{"formula": "monoclinic ZrO2", "sg": "P21/c", "case": "Hf-Hf pair (Hf(Zr)–Hf(Zr))", "xc": "PBE0", "association energy for Hf(Zr)^0 + Hf(Zr)^0 -> (Hf(Zr)-Hf(Zr))^0 (isolated defects minus complex) [eV]": 0.00}
{"formula": "cubic In2O3", "case": "C-Mo pair (C(O)–Mo(In))", "xc": "HSE", "remark": "the host may rearrange around C_O–Mo_In(+8); C_O–Mo_In(+8) may not be converged; C_O(+6) may not be converged; a level of C_O–Mo_In may be missing", "association energy for Fermi level at the host's own trapped hole's level (isolated defects minus complex) [eV]": -5.79}
{"formula": "β-Ga2O3", "sg": "C2/m", "case": "Ge-vacancy pair (Ge(Ga)–V(Ga))", "xc": "HSE", "remark": "v_Ga can rearrange into a lower defect", "association energy for Ge(Ga)^+ + V(Ga)^- -> (Ge(Ga)-V(Ga))^0 (isolated defects minus complex) [eV]": 0.74, "association energy for Ge(Ga)^+ + V(Ga)^3- -> (Ge(Ga)-V(Ga))^2- (isolated defects minus complex) [eV]": 1.77}
{"formula": "Ge", "case": "In-F pair (In(Ge)–F(i))", "xc": "r²SCAN", "association energy for In(Ge)^- + F(i)^+ -> (In(Ge)-F(i))^0 (isolated defects minus complex) [eV]": 0.65, "association energy for In(Ge)^- + F(i)^- -> (In(Ge)-F(i))^2- (isolated defects minus complex) [eV]": -0.22}